Relaxed structures from a DFT study of a Ge dangling bond (backed by two Si and one Ge) near the interface of SiO2 on relaxed Si0.5Ge0.5(001)

They can include metastable forms and reference structures, such as a clean host or a free molecule. Learned potentials proposed many of the starting structures, and made any amorphous part.

A reaction's end (Ge47H5O72Si89, charge -1), relaxed in r2SCAN:
213
Lattice="11.1006 0 0 0 11.1006 0 0.0499 0.6202 30.3851" pbc="T T T"
O 10.443 5.538 0.117
O 10.956 0.362 0.321
O 5.372 9.184 0.405
O 3.533 10.961 0.442
Ge 6.645 1.157 0.525
Ge 1.687 7.322 0.485
Si 4.701 4.782 0.704
Si 6.62 6.301 0.739
Si 0.965 1.473 0.794
Si 9.932 10.276 0.814
Si 9.527 4.448 0.901
Si 5.855 8.303 1.709
Si 2.712 0.325 1.822
Ge 5.632 2.93 1.919
Si 2.857 5.739 1.88
Ge 0.11 8.567 1.93
Si 8.237 0.162 2.051
Ge 10.98 3.036 2.102
Si 8.201 5.647 2.32
Ge 4.241 7.182 3.231
Ge 4.131 1.585 3.292
Si 1.462 4.379 3.307
Si 6.984 9.738 3.301
Si 1.54 9.897 3.301
Ge 9.738 7.171 3.353
Ge 9.606 1.571 3.46
Si 6.943 4.165 3.55
Ge 5.539 11.176 4.647
Ge 0.045 0.122 4.699
Si 2.793 2.989 4.709
Ge 0.042 5.712 4.722
Ge 5.519 5.675 4.74
Si 2.865 8.53 4.7
Si 8.376 8.52 4.767
Si 8.333 2.917 4.926
Ge 1.441 1.56 6.097
Si 4.123 4.329 6.143
Ge 1.472 7.121 6.096
Ge 7.001 7.074 6.111
Si 4.17 9.875 6.121
Si 9.737 9.879 6.133
Ge 6.942 1.453 6.157
Si 9.742 4.344 6.161
Ge 5.556 2.945 7.509
Ge 0.049 2.964 7.52
Si 2.777 5.689 7.518
Si 8.354 5.683 7.526
Ge 0.048 8.515 7.514
Ge 5.592 8.517 7.498
Si 2.8 11.236 7.495
Si 8.359 11.203 7.529
Ge 4.146 1.54 8.91
Ge 9.723 1.536 8.895
Si 1.438 4.325 8.914
Si 6.996 4.303 8.899
Ge 4.166 7.095 8.884
Ge 9.711 7.098 8.908
Si 1.456 9.877 8.907
Si 6.997 9.861 8.91
Si 8.375 2.95 10.277
Si 2.804 2.969 10.289
Ge 5.569 5.673 10.279
Ge 11.11 5.659 10.296
Si 2.815 8.5 10.286
Si 8.335 8.507 10.29
Ge 0.044 11.23 10.304
Ge 5.595 11.24 10.295
Ge 1.459 1.576 11.698
Ge 7.021 1.573 11.693
Si 4.151 4.326 11.678
Si 9.71 4.291 11.697
Ge 1.446 7.064 11.667
Ge 6.98 7.087 11.685
Si 4.187 9.861 11.665
Si 9.696 9.866 11.654
Ge 11.072 8.454 12.999
Si 2.861 11.247 13.033
Ge 0.047 2.98 13.122
Ge 5.627 3.051 13.06
Si 2.765 5.627 13.092
Si 8.332 5.656 13.053
Ge 5.553 8.491 13.093
Si 8.383 11.239 13.068
Si 1.41 9.85 14.263
Ge 4.303 1.557 14.411
Ge 9.743 6.963 14.449
Si 7.05 9.826 14.421
Ge 9.694 1.577 14.507
Si 6.971 4.42 14.54
Ge 4.082 7.066 14.471
Si 1.454 4.312 14.603
Si 2.627 8.489 15.733
H 0.358 2.742 15.786
Si 8.403 8.439 15.775
Ge 0.097 11.173 15.76
Ge 5.74 11.228 15.814
Si 2.894 2.85 15.876
Si 8.395 3.111 15.896
Ge 5.536 5.834 15.968
Ge 11.082 5.657 16.075
H 0.112 2.839 16.512
Ge 3.768 10.228 16.848
Si 2.047 0.822 16.954
Si 10.208 9.38 16.96
Si 7.146 1.583 17.134
Si 0.829 7.71 17.092
Si 4.239 4.263 17.256
Si 6.943 7.342 17.287
Ge 9.93 3.994 17.605
O 8.337 0.889 18.064
O 7.552 6.287 18.349
O 6.352 8.533 18.283
H 3.951 9.856 18.313
Si 5.521 2.651 18.418
O 3.249 5.056 18.36
O 9.798 9.831 18.502
O 1.863 0.727 18.621
O 1.069 7.665 18.75
O 4.347 1.585 18.861
Si 8.78 5.511 19.074
Si 8.903 10.989 19.189
Si 2.89 1.558 19.556
O 2.193 2.997 19.635
Si 2.329 4.579 19.61
O 0.859 5.215 19.573
O 9.819 6.668 19.626
O 6.234 3.131 19.8
Si 0.316 6.719 19.827
Si 6.53 9.111 19.786
O 7.593 10.32 19.881
O 9.838 0.663 20.29
O 5.087 9.635 20.345
O 8.111 4.857 20.434
O 7.021 7.965 20.847
Si 6.687 4.242 20.865
O 5.529 5.374 20.915
O 2.954 4.989 21.041
O 3.145 1.027 21.052
O 3.862 7.419 21.09
O 0.67 7.179 21.34
Si 4.159 5.899 21.56
Si 4.292 8.904 21.561
Si 10.393 11.397 21.768
O 2.995 9.726 22.038
O 9.913 9.875 22.001
O 0.89 11.417 22.05
Si 2.49 11.259 22.228
O 6.812 3.486 22.284
Si 6.807 7.95 22.452
O 5.389 8.701 22.765
O 9.711 1.262 22.863
Si 0.515 6.908 22.914
O 6.816 6.444 23.027
O 4.165 5.798 23.179
O 7.979 8.684 23.243
O 10.994 5.457 23.262
Si 9.513 9.1 23.345
O 10.58 7.938 23.583
O 3.033 0.644 23.678
O 1.93 7.07 23.667
Si 6.489 3.062 23.797
O 5.087 2.281 23.924
Si 9.206 1.969 24.217
O 9.721 3.474 24.184
O 7.596 1.995 24.292
Si 3.183 6.329 24.35
Si 10.069 4.991 24.501
Si 7.126 5.921 24.529
O 9.546 10.023 24.638
Si 3.988 1.419 24.73
O 6.516 4.425 24.696
O 8.728 5.87 24.688
O 2.731 5.062 25.233
O 3.928 7.397 25.302
O 3.066 2.474 25.527
O 9.76 1.272 25.574
O 6.509 6.981 25.6
O 4.675 11.533 25.835
O 10.875 5.09 25.893
Si 10.118 10.828 25.87
O 0.624 10.646 26.007
Si 3.139 3.899 26.262
Si 5.171 7.574 26.32
O 5.237 9.133 26.765
O 4.584 4.17 26.931
Si 4.481 10.532 27.107
O 9.446 10.241 27.225
O 2.887 10.298 27.294
Si 1.414 10.913 27.401
O 2.129 3.873 27.498
Si 10.603 5.042 27.475
O 1.343 1.39 27.683
O 4.949 6.686 27.658
O 9.099 5.554 27.811
O 10.789 3.525 28.061
Si 5.145 5.135 28.097
O 6.695 4.702 28.249
O 0.566 6.054 28.174
Si 1.162 2.867 28.282
O 5 11.143 28.535
Si 10.139 9.695 28.581
O 0.602 10.161 28.584
O 10.191 8.098 28.747
Si 7.968 5.391 28.953
Si 0.163 7.046 29.394
O 4.401 4.961 29.526
O 7.441 6.789 29.63
H 7.415 2.288 29.671
O 1.576 2.837 29.835
O 9.316 10.32 29.816
O 8.58 4.435 30.129
Si 5.049 11.26 30.177
H 2.767 8.941 30.346

A reaction's end (Ge47H5O72Si89, charge -1), relaxed in HSE06:
213
Lattice="11.1006 0 0 0 11.1006 0 0.0499 0.6202 30.3851" pbc="T T T"
O 10.462 5.531 0.16
O 10.956 0.37 0.343
O 5.369 9.18 0.442
Ge 6.646 1.158 0.539
Ge 1.699 7.323 0.518
O 3.54 10.959 0.463
Si 4.709 4.797 0.731
Si 0.963 1.482 0.8
Si 6.626 6.305 0.774
Si 9.935 10.28 0.817
Si 9.528 4.45 0.931
Si 5.856 8.303 1.741
Si 2.71 0.335 1.828
Ge 5.633 2.932 1.93
Si 2.863 5.742 1.908
Ge 0.11 8.572 1.943
Si 8.238 0.16 2.059
Ge 10.982 3.036 2.127
Si 8.204 5.65 2.347
Ge 4.125 1.597 3.302
Si 1.462 4.385 3.326
Ge 4.238 7.189 3.253
Si 6.985 9.744 3.317
Si 1.536 9.91 3.309
Ge 9.736 7.184 3.369
Ge 9.598 1.571 3.473
Si 6.938 4.167 3.563
Ge 0.039 0.127 4.708
Si 2.788 2.997 4.723
Ge 0.037 5.721 4.731
Ge 5.515 5.68 4.75
Si 2.858 8.544 4.708
Ge 5.533 11.184 4.651
Si 8.372 8.529 4.782
Si 8.326 2.921 4.937
Ge 1.431 1.569 6.105
Ge 1.464 7.135 6.103
Ge 6.995 7.08 6.119
Si 4.16 9.888 6.125
Si 9.729 9.889 6.143
Ge 6.93 1.46 6.165
Si 4.114 4.339 6.151
Si 9.733 4.353 6.164
Ge 0.035 2.974 7.524
Ge 5.544 2.954 7.515
Si 2.766 5.699 7.52
Si 8.346 5.689 7.528
Ge 0.038 8.527 7.523
Ge 5.58 8.526 7.497
Si 2.789 11.245 7.497
Si 8.348 11.21 7.533
Ge 9.706 1.548 8.898
Ge 4.129 1.55 8.914
Si 1.427 4.336 8.912
Si 6.984 4.314 8.899
Ge 4.15 7.109 8.882
Ge 9.698 7.107 8.91
Si 1.446 9.893 8.911
Si 6.984 9.871 8.907
Si 2.784 2.982 10.288
Si 8.35 2.958 10.278
Ge 5.554 5.684 10.271
Ge 11.098 5.668 10.294
Si 2.8 8.515 10.284
Si 8.319 8.517 10.282
Ge 5.579 11.246 10.291
Ge 0.031 11.251 10.306
Si 9.673 9.881 11.64
Ge 1.447 1.591 11.708
Ge 6.991 1.582 11.693
Si 4.133 4.341 11.668
Si 9.692 4.299 11.685
Ge 1.431 7.077 11.662
Ge 6.955 7.106 11.675
Si 4.171 9.871 11.66
Si 8.308 5.665 13.024
Ge 11.064 8.487 12.98
Si 2.851 11.255 13.026
Ge 0.021 3 13.122
Ge 5.57 3.037 13.057
Si 2.763 5.652 13.084
Ge 5.533 8.502 13.094
Si 8.354 11.242 13.056
Si 1.405 9.865 14.252
Ge 4.25 1.559 14.435
Ge 9.701 7.009 14.397
Si 7.016 9.851 14.423
Ge 9.702 1.554 14.478
Si 6.921 4.441 14.489
Ge 4.061 7.093 14.486
Si 1.454 4.316 14.566
Si 2.637 8.562 15.74
Ge 0.123 11.198 15.734
Si 8.3 3.03 15.77
Si 8.378 8.46 15.764
Ge 5.662 11.199 15.838
Si 2.774 2.798 15.87
Ge 0.039 5.75 15.943
Ge 5.507 5.819 15.962
Si 10.195 9.412 16.925
Ge 3.597 10.388 16.911
Si 7.127 1.548 17.115
Si 0.84 7.755 17.068
Si 4.186 4.197 17.181
Si 1.699 1.078 17.25
Ge 9.734 4.218 17.293
Si 6.925 7.342 17.264
H 0.669 2.028 17.787
H 10.699 3.153 17.82
O 8.353 0.937 18.063
O 3.267 5.007 18.325
O 7.589 6.287 18.299
O 6.352 8.516 18.278
H 3.977 9.782 18.26
Si 5.521 2.643 18.368
O 9.799 9.866 18.47
O 1.087 7.592 18.712
O 2.042 0.53 18.861
O 4.463 1.54 18.946
Si 8.774 5.51 19.059
Si 8.912 11.013 19.175
O 0.88 5.106 19.487
Si 2.374 4.516 19.58
O 9.867 6.6 19.578
Si 3.028 1.491 19.677
O 2.317 2.935 19.661
O 6.246 3.257 19.681
Si 0.366 6.615 19.776
Si 6.528 9.13 19.763
O 7.595 10.335 19.84
O 9.843 0.665 20.295
O 5.092 9.659 20.327
O 8.128 4.857 20.412
Si 6.676 4.275 20.825
O 7.023 7.995 20.829
O 5.548 5.425 20.931
O 2.97 5.017 20.991
O 3.861 7.454 21.069
O 3.305 1.1 21.215
O 0.719 7.019 21.301
Si 4.153 5.937 21.536
Si 4.294 8.936 21.541
Si 10.45 11.414 21.758
O 2.999 9.752 22.031
O 10.048 9.874 21.997
O 0.948 11.507 22.024
O 6.771 3.46 22.211
Si 2.532 11.289 22.281
Si 6.817 8.012 22.433
O 5.389 8.733 22.744
O 9.729 1.234 22.87
Si 0.497 6.799 22.874
O 6.867 6.516 23.023
O 4.132 5.839 23.153
O 7.975 8.822 23.168
O 11.007 5.347 23.268
Si 9.546 9.071 23.285
O 10.464 7.782 23.426
Si 6.467 3.057 23.735
O 1.869 7.039 23.69
O 3.023 0.593 23.772
O 5.093 2.236 23.901
Si 9.207 1.925 24.223
O 7.605 2.033 24.233
O 9.813 3.39 24.304
Si 3.16 6.336 24.345
Si 10.082 4.937 24.528
Si 7.117 5.914 24.501
O 6.454 4.436 24.605
O 9.686 9.87 24.644
O 8.708 5.769 24.675
Si 4.011 1.405 24.761
O 2.763 5.058 25.235
O 3.916 7.402 25.292
O 3.113 2.483 25.546
O 9.656 1.15 25.568
O 6.498 6.962 25.583
O 10.872 5.151 25.915
Si 10.128 10.747 25.873
O 4.712 11.545 25.876
O 0.637 10.67 26.031
Si 3.163 3.906 26.277
Si 5.166 7.571 26.304
O 5.234 9.127 26.753
O 4.595 4.18 26.966
Si 4.495 10.527 27.127
O 9.459 10.154 27.223
O 2.899 10.314 27.309
Si 1.425 10.923 27.42
O 2.138 3.875 27.499
Si 10.606 5.058 27.494
O 4.954 6.694 27.648
O 1.358 1.396 27.712
O 9.107 5.565 27.848
O 10.795 3.529 28.039
Si 5.154 5.156 28.118
O 0.575 6.046 28.213
Si 1.165 2.878 28.285
O 6.702 4.722 28.276
Si 10.155 9.676 28.597
O 0.611 10.159 28.592
O 5.014 11.112 28.562
O 10.212 8.088 28.8
Si 7.974 5.403 28.985
Si 0.178 7.033 29.434
O 4.413 5.005 29.547
H 7.413 2.295 29.682
O 7.443 6.794 29.667
O 1.554 2.86 29.843
O 9.331 10.331 29.814
O 8.583 4.444 30.157
Si 5.053 11.25 30.2
H 2.777 8.937 30.367

A reaction's end (Ge47H5O72Si89, charge -1), relaxed in HSE06:
213
Lattice="11.1006 0 0 0 11.1006 0 0.0499 0.6202 30.3851" pbc="T T T"
O 10.472 5.531 0.169
O 10.95 0.363 0.35
O 5.379 9.19 0.416
Ge 6.654 1.161 0.526
Ge 1.706 7.329 0.518
O 3.548 10.967 0.453
Si 4.715 4.801 0.729
Si 0.963 1.477 0.788
Si 6.629 6.315 0.769
Si 9.938 10.274 0.844
Si 9.529 4.453 0.93
Si 5.859 8.318 1.724
Si 2.718 0.341 1.819
Ge 5.644 2.937 1.923
Si 2.871 5.749 1.907
Ge 0.123 8.574 1.955
Si 8.238 0.17 2.064
Ge 10.99 3.039 2.117
Si 8.208 5.66 2.342
Ge 4.247 7.202 3.245
Ge 4.132 1.606 3.294
Si 1.468 4.391 3.32
Si 6.985 9.752 3.313
Si 1.55 9.919 3.31
Ge 9.742 7.19 3.37
Ge 9.607 1.581 3.471
Si 6.946 4.175 3.559
Ge 5.539 0.095 4.647
Ge 0.049 0.137 4.707
Si 2.797 3.007 4.718
Ge 0.046 5.729 4.729
Ge 5.525 5.691 4.744
Si 2.871 8.554 4.707
Si 8.378 8.54 4.779
Si 8.337 2.933 4.934
Ge 1.443 1.579 6.103
Si 4.123 4.352 6.148
Ge 1.474 7.145 6.1
Ge 7.005 7.091 6.116
Si 4.171 9.899 6.124
Si 9.737 9.9 6.141
Ge 6.939 1.472 6.16
Si 9.743 4.365 6.162
Si 2.803 0.157 7.497
Ge 0.049 2.989 7.518
Ge 5.557 2.969 7.512
Si 2.777 5.712 7.519
Si 8.358 5.702 7.527
Ge 0.049 8.539 7.52
Ge 5.594 8.54 7.494
Si 8.359 11.225 7.531
Ge 4.145 1.564 8.913
Ge 9.718 1.568 8.892
Si 1.437 4.349 8.911
Si 6.998 4.329 8.897
Ge 4.163 7.126 8.879
Ge 9.71 7.121 8.91
Si 1.458 9.906 8.909
Si 6.996 9.883 8.906
Si 2.798 2.996 10.284
Si 8.37 2.978 10.279
Ge 5.57 5.704 10.266
Ge 11.109 5.68 10.295
Si 2.814 8.528 10.284
Si 8.333 8.533 10.284
Ge 0.045 11.271 10.295
Ge 5.597 11.263 10.293
Si 9.696 9.902 11.629
Ge 1.456 1.611 11.706
Ge 7.02 1.594 11.694
Si 9.704 4.32 11.697
Si 4.152 4.355 11.656
Ge 1.447 7.087 11.661
Ge 6.973 7.117 11.679
Si 4.183 9.891 11.661
Ge 5.61 3.072 13.043
Si 8.322 5.686 13.043
Ge 11.072 8.499 12.968
Si 2.855 11.273 13.028
Ge 0.039 3.018 13.13
Si 2.774 5.648 13.075
Ge 5.549 8.523 13.088
Si 8.4 11.266 13.057
Si 1.398 9.885 14.253
Ge 4.261 1.609 14.408
Ge 9.725 7.035 14.407
Si 7.052 9.87 14.402
Ge 9.702 1.611 14.504
Si 6.962 4.431 14.514
Ge 4.074 7.094 14.458
Si 1.435 4.365 14.582
Si 2.615 8.521 15.716
Si 8.395 8.485 15.764
Ge 0.106 11.224 15.755
Ge 5.745 11.291 15.777
Si 2.814 2.884 15.88
Si 8.409 3.135 15.861
Ge 5.528 5.834 15.932
Ge 11.08 5.735 15.994
Ge 3.794 10.254 16.798
Si 2.062 0.835 16.94
Si 10.202 9.427 16.958
Si 7.158 1.626 17.119
Si 0.822 7.747 17.085
Si 4.217 4.271 17.219
Si 6.964 7.305 17.242
Ge 10.068 3.978 17.438
O 8.273 0.918 18.117
H 10.65 1.765 18.19
O 7.631 6.221 18.23
O 3.275 5.077 18.346
O 6.34 8.446 18.265
H 3.987 9.873 18.259
Si 5.511 2.669 18.372
H 10.955 1.161 18.508
O 9.789 9.884 18.495
O 1.951 0.67 18.608
O 1.057 7.633 18.737
O 4.392 1.547 18.8
Si 8.835 5.42 18.969
Si 8.857 10.994 19.21
Si 2.957 1.532 19.529
O 2.259 2.972 19.571
Si 2.373 4.555 19.587
O 0.897 5.171 19.556
O 9.836 6.582 19.574
O 6.141 3.155 19.785
Si 0.323 6.661 19.804
Si 6.503 9.056 19.751
O 7.556 10.265 19.844
O 8.119 4.774 20.313
O 5.056 9.584 20.29
O 9.72 0.623 20.393
Si 6.692 4.238 20.823
O 6.995 7.931 20.824
O 5.57 5.401 20.938
O 3.209 1.033 21.034
O 3.005 4.943 21.016
O 3.836 7.401 21.093
O 0.642 7.1 21.331
Si 4.274 8.893 21.531
Si 4.172 5.889 21.554
Si 10.411 11.386 21.814
O 2.989 9.737 22.003
O 0.921 11.488 21.981
O 10.051 9.844 22.078
O 6.843 3.48 22.242
Si 2.51 11.279 22.195
Si 6.799 7.967 22.427
O 5.379 8.714 22.728
O 9.755 1.219 22.948
Si 0.482 6.828 22.905
O 6.833 6.48 23.035
O 4.147 5.796 23.17
O 7.97 8.751 23.162
O 10.981 5.371 23.263
Si 9.522 9.05 23.357
O 10.503 7.814 23.565
O 3.036 0.644 23.657
Si 6.492 3.057 23.75
O 1.888 7.022 23.669
O 5.118 2.228 23.871
Si 9.22 1.933 24.281
O 7.617 2.035 24.279
O 9.828 3.397 24.338
Si 3.167 6.319 24.344
Si 10.078 4.952 24.535
Si 7.103 5.902 24.518
O 6.449 4.422 24.641
Si 4.01 1.404 24.703
O 8.696 5.77 24.683
O 9.542 9.892 24.7
O 2.757 5.057 25.246
O 3.917 7.398 25.281
O 3.122 2.481 25.504
O 9.668 1.168 25.633
O 6.495 6.96 25.595
O 4.672 11.516 25.822
O 10.876 5.185 25.915
Si 10.08 10.741 25.913
O 0.591 10.603 26.032
Si 3.164 3.889 26.266
Si 5.156 7.567 26.304
O 5.218 9.124 26.752
O 4.59 4.162 26.971
Si 4.471 10.526 27.1
O 9.425 10.164 27.273
O 2.876 10.308 27.291
Si 1.396 10.9 27.406
O 2.131 3.842 27.479
Si 10.608 5.067 27.491
O 4.934 6.686 27.644
O 1.312 1.379 27.662
O 9.109 5.575 27.847
O 10.784 3.531 28.022
Si 5.147 5.15 28.115
O 0.584 6.038 28.223
Si 1.144 2.856 28.257
O 6.7 4.731 28.27
O 4.993 11.127 28.533
Si 10.146 9.668 28.626
O 0.601 10.158 28.604
O 10.215 8.079 28.805
Si 7.973 5.412 28.98
Si 0.187 7.03 29.44
O 4.414 5 29.548
H 7.43 2.299 29.676
O 7.443 6.804 29.661
O 1.543 2.825 29.813
O 9.326 10.303 29.854
O 8.582 4.454 30.153
Si 5.053 11.258 30.173
H 2.782 8.944 30.365
